DFT results

According to HSE06, a $\mathrm{Ir_{Si}}$ center in zinc blende Ge$_{0.5}$Si$_{0.5}$ (ordered model, q = +1) (remark: from a small supercell, whose images affect the defect strongly) has a distance from Ir to Ge (the 4 nearest Ge) of 2.40 Å and a stretching force constant between Ir and Ge (the 4 nearest Ge) of 9.4 eV/Å².